Computed values

crystal; symmetry; system; method; remark; highest zone-center phonon [cm-1]
ScAl₃C₃; P6₃/mmc; +2.25% isotropic strain within the (0001) plane; PET-OMAD-S (machine-learned potential); without LO-TO splitting; 792
ScVC₂; R-3m; -; PET-MAD-S 1.6 (machine-learned potential); without LO-TO splitting; 739
B3NPAs; P3m1; -; PET-MAD-S 1.6 (machine-learned potential); without LO-TO splitting; 1012
Pb₂GaNbO₆; P4/mmm; -; MACE-MPA-0 (machine-learned potential); without LO-TO splitting; 673
Hg₈SSe₄Te₃; P3m1; -; PET-OMat-S (machine-learned potential); without LO-TO splitting; 230
SiGe₅N₈; Pm; -; PBEsol; without LO-TO splitting; 936
SrCaTi2O6; I-42m; +1.5% shear strain between [100] and [001]; PBEsol; without LO-TO splitting; 817
CuAu-ordered GaAlN2; P-4m2; +3% shear strain between [110] and [001]; PBEsol; without LO-TO splitting; 692
TiVSi₂; R-3m; -; PET-MAD-S 1.6 (machine-learned potential); without LO-TO splitting; 424
TlBiSe2; R-3m; on the lattice of TlBiS2; PBEsol; without LO-TO splitting; 156
RuNi₃GeSi₃; R3; -; MACE-MPA-0 (machine-learned potential); without LO-TO splitting; 326
YInTeSe; R3m; -; SevenNet-l3i5 (machine-learned potential); without LO-TO splitting; 147
Au₄Cu₂Pd₃Sn₃; P3m1; -; MACE-MPA-0 (machine-learned potential); without LO-TO splitting; 277
Au₃Ag₃Sb₂; P-6m2; -; PET-OMat-S (machine-learned potential); without LO-TO splitting; 133
θ-TaN; P-6m2; +3.6% uniaxial strain along [0001]; PET-OMat-S (machine-learned potential); without LO-TO splitting; 483
HfTiN₂; P4/mmm; under an applied pressure of 2 GPa; PBEsol; without LO-TO splitting; 582
CaGa2; P63/mmc; -; optB88-vdW; "doubtful: the pseudopotential, basis or grid may have caused an error; without LO-TO splitting"; 245
SiWO₄; Cmmm; -; SevenNet-0 (machine-learned potential); without LO-TO splitting; 846
K₂NiO₂; I4/mmm; -2.4% isotropic strain within the (001) plane; PW91; without LO-TO splitting; 795
AlCu; P-6m2; -; EAM (force field); "doubtful: it relaxed to a cell whose proportions differ from the given one's by over 8%; without LO-TO splitting"; 285
CdSnF6; R-3; -; PBE; without LO-TO splitting; 570
MoRu; P-6m2; -; r2SCAN; without LO-TO splitting; 141
LaYAl₂O₆; Imm2; -; r2SCAN; without LO-TO splitting; 763
bismuth tellurochloride; P6₃mc; +1% isotropic strain within the (0001) plane; PBE+D3(BJ); without LO-TO splitting; 190
NaCuS; P4/nmm; +3% isotropic strain within the (001) plane; PET-MAD-S 1.6 (machine-learned potential); without LO-TO splitting; 255
In₆P₅As; C222; -; PET-MAD-S 1.6 (machine-learned potential); without LO-TO splitting; 324
CaAuAs; P6₃/mmc; -; PBE; without LO-TO splitting; 212
hcp copper; -; +1.2% isotropic strain within the (11-20) plane; GFN1-xTB (tight binding); without LO-TO splitting; 141
Ba₂SnTiO₆; P4/mmm; +1.5% isotropic strain within the (001) plane; PBE; without LO-TO splitting; 662
GeSi₁₁; Pmm2; -; GFN1-xTB (tight binding); without LO-TO splitting; 441
BiSbSe₃; R3m; -; PBE+D3(BJ); without LO-TO splitting; 194
Fe₂Co₂Au₃; I4mm; -; PET-OMat-S (machine-learned potential); without LO-TO splitting; 225